| crystal | method | shortest bond from adsorbate C to surface Ru [Å] | shortest bond from adsorbate O to surface Ru [Å] | longest C-H bond length within the adsorbate [Å] | C-C bond length within the adsorbate [Å] | C-O bond length within the adsorbate [Å] |
|---|---|---|---|---|---|---|
| CH2CO adsorbed on Ru(10-15) | rev-vdW-DF2 | 2.06 | 2.14 | 1.10 | 1.43 | 1.36 |